First-principles data

## C4H6FN3Zn [I-42d]
r2SCAN+rVV10 results
conduction-band effective mass parallel to the ab plane: 2.3 m_e
electron effective mass along c: 5.6 m_e

## Cr2PrNaO8 [I-4m2]
DFT-r2SCAN results
conduction-band effective mass parallel to the ab plane: 1.2 m_e
electron effective mass along c: 1.3 m_e

## NpNdO2I2 [P4mm]
r2SCAN+rVV10 results
conduction-band effective mass parallel to the ab plane: 6.3 m_e
electron effective mass along c: 4.3 m_e

## C5H7Cl3O [P21/c]
r2SCAN+rVV10 results
electron mass parallel to the a-axis: 1.9 m_e
electron effective mass along b: 12 m_e
effective electron mass along c*: 12 m_e

## Ni2MnV3P6O24 [P1]
r2SCAN+U results
effective mass mn* for electrons 13° away from [01−1]: 8.8 m_e
electron eff. mass (17° off the (100) normal): 17 m_e
effective mass mn* for electrons 10° away from [011]: 35 m_e

## BiBa2CsO5 [Immm]
DFT-r2SCAN results
electron mass parallel to the a-axis: 0.62 m_e
electron effective mass along c: 0.68 m_e
electron effective mass along b: 1.9 m_e

## CsErVBr6 [P312]
r2SCAN+U+rVV10 results
conduction-band effective mass parallel to the ab plane: 7.1 m_e
electron effective mass along c: 11 m_e

## ErPaV2O8 [I-4]
DFT-r2SCAN results
conduction-band effective mass parallel to the ab plane: 9.5 m_e
electron effective mass along c: 10 m_e

## C8H8Br2F2 [P21/c]
r2SCAN+rVV10 results
electron effective mass along a direction 4° from [100]: 1.7 m_e
electron effective mass along b: 2.1 m_e
electron effective mass along a direction 4° from the reciprocal axis c*: 14 m_e

## Sc4Ba3O9 [R-3m]
DFT-r2SCAN results
conduction-band effective mass parallel to the ab plane: 2.7 m_e
electron effective mass along c: 1.5 m_e

## Sc2IBr3 [C2/m]
r2SCAN+rVV10 results
electron effective mass along b: 1.0 m_e

## C12H9ClN2O4 [P-1]
r2SCAN+rVV10 results
effective mass mn* for electrons 18° away from [110]: 2.2 m_e
electron effective mass along a direction 18° from the reciprocal axis c*: 6.2 m_e
electron effective mass along a direction 27° from [100]: 33 m_e

## C6H4N2O2S3 [P21/c]
r2SCAN+rVV10 results
effective mass mn* for electrons 21° away from [101]: 5.2 m_e
electron effective mass along b: 6.9 m_e
effective mass mn* for electrons 4° away from [10−1]: 12 m_e

## SrBaGeO4 [P212121]
DFT-r2SCAN results
electron effective mass along b: 0.41 m_e
electron effective mass along c: 0.42 m_e
electron mass parallel to the a-axis: 0.43 m_e

## ZnLiRbCl4 [P21/m]
r2SCAN+rVV10 results
electron effective mass along a direction 4° from the reciprocal axis c*: 0.44 m_e
electron effective mass along b: 0.48 m_e
electron effective mass along a direction 4° from [100]: 0.52 m_e

## CuN2H6Br [C2/c]
r2SCAN+rVV10 results
electron eff. mass (6° off the (100) normal): 0.59 m_e
electron effective mass perpendicular to that direction: 0.48 m_e

## CsCmW2O8 [C2/c]
DFT-r2SCAN results
electron mass parallel to the a-axis: 2.2 m_e
effective electron mass along c*: 2.8 m_e

## Ag2GeF7 [C2/c]
DFT-r2SCAN results
electron effective mass along c: 18 m_e

## CeCl2F2 [Cmmm]
r2SCAN+rVV10 results
electron mass parallel to the a-axis: 8.1 m_e
electron effective mass along c: 11 m_e

## CuYBaTeSe2 [Cmcm]
r2SCAN+rVV10 results
electron mass parallel to the a-axis: 0.33 m_e
electron effective mass along c: 0.93 m_e
electron effective mass along b: 1.3 m_e

## RbLaW2O8 [C2/m]
DFT-r2SCAN results
effective electron mass along c*: 4.9 m_e
electron effective mass along b: 8.0 m_e
electron mass parallel to the a-axis: 9.8 m_e

## VKRb2I6 [R-3]
r2SCAN+U+rVV10 results
conduction-band effective mass parallel to the ab plane: 9.5 m_e
electron effective mass along c: 45 m_e

## Na4BaO3 [Cc]
DFT-r2SCAN results
electron effective mass me* at 2° from c: 0.38 m_e
electron effective mass along b: 0.42 m_e
electron eff. mass (2° off the (100) normal): 0.45 m_e

## C20H18N2O8 [P-1]
r2SCAN+rVV10 results
effective electron mass along a direction 6° from [010]: 1.4 m_e
electron eff. mass (27° off the (100) normal): 6.0 m_e
effective mass mn* for electrons 16° away from [10−1]: 8.2 m_e